Simulation summary

Calculations on the reaction NH3(g) → NH2* + H* (dissociative adsorption; NH2 goes to the B atom and H to the N atom) at two bonded surface atoms (bare B and bare N) on unpassivated clean GaN(10-10) surface (1.32 nm² surface cell) with HSE06-D3(BJ)//r2SCAN+rVV10 (remark: r2SCAN+rVV10 missed its lab check on barriers; a higher saddle may lie on the way) yield a relative energy of the transition state (zero = separated reactants) of 0.03 eV and a reverse activation energy of 1.30 eV.
With HISS, we obtain for O-site N (N_O) in α-aluminum oxide (M_tot = 0 μ_B at q = +1, M_tot = 1 μ_B at q = 0) (remark: the spin is unsure; a lower electronic state was found; one vibration describes it poorly; such barriers missed their lab check, and real ones can be far lower) a height of the crossing point above the initial-state minimum in the configuration coordinate diagram, hole capture at q = 0 of 0.10 eV.
Calculations on the band of the rock of CH3 bonded to In (the lower in wavenumber of 2 such; 2 modes per cell) at the reacting site after the step O-H* + InMe3 → O-InMe2* + CH4 on OH-covered monoclinic HfO₂(-111) (2.3 terminal OH nm⁻², 2.3 bridging OH nm⁻²) (cell area 1.3 nm²) with rev-vdW-DF2 (remark: not checked against measurements; the product may have lower forms) yield an IR intensity per cell with the field normal to the surface of 0.1 km/mol.
With r2SCAN+rVV10//rev-vdW-DF2, we obtain for Si₃H₈* + Br* ⟶ SiH₃SiH₂SiH₂* + HBr* over the Si-terminated tetragonal-phase MoSi₂(112) slab precovered with 6.5 Br atoms per nm² (surface cell area 1.24 nm²) (remark: the same calculation in rev-vdW-DF2 missed its lab check on clean surfaces' barriers; the layer has a lower arrangement that the search missed; the barrier may be too high, as the path starts above the reactants' lowest state; the surface itself rearranges; the layer rearranges into a higher form than its reference, and a lower one may exist) a transition-state energy relative to that on the clean surface, both referenced to the gas phase of 1.66 eV.
With rev-vdW-DF2//r2SCAN+rVV10, we obtain for the reaction Mn* + 2 Cl* + CH3SH(g) → Mn vacancy + MnCl(SCH3)(g) + HCl(g) at a top Mn atom (originally bonded to 5 Cl) on MnCl₂ surface with (10-14) orientation (1.58 nm² surface cell) (remark: r2SCAN+rVV10 missed its lab check on which materials etch) an overall reaction energy per removed atom of 2.96 eV.
With ωB97X-D3(BJ), we obtain for gaseous Mg(SiMe3)2⁻ (doublet, anion of: bis(trimethylsilyl)magnesium) a zero point energy (ZPE) of 6.028 eV.
Calculations on an ordered monolayer of the alkyne C14H26 (Si-H* + R-C≡CH → Si-CH=CHR*, R = dodecyl) on hydrogen-terminated silicon (110) surface with a single hydrogen atom on every outermost silicon atom (Γ = 3.19 molecules nm⁻², 2/cell) with BEEF-vdW on rev-vdW-DF2 geometries (remark: not checked against measurements) yield a ΔE_rxn per molecule (vs uncoated surface + gas, negative if favourable) of -2.63 eV.
With HISS + transition-state theory with r2SCAN prefactors, we obtain for an O vacancy in amorphous In-Ga-Zn oxide (In:Ga:Zn = 1:3:2) (168-atom sample no. 5) (remark: a learned potential made the glass; not checked against measurements) a log D (base 10, D in cm²/s) at 100 °C with EF pinned at the CBM and trapping in the 0 charge state of -33.2, a log D (base 10, D in cm²/s) at 200 °C with EF pinned at the CBM and trapping in the 0 charge state of -26.3, a log D (base 10, D in cm²/s) at 300 °C with EF pinned at the CBM and trapping in the 0 charge state of -21.8 and a log D (base 10, D in cm²/s) at 400 °C with EF pinned at the CBM and trapping in the 0 charge state of -18.7.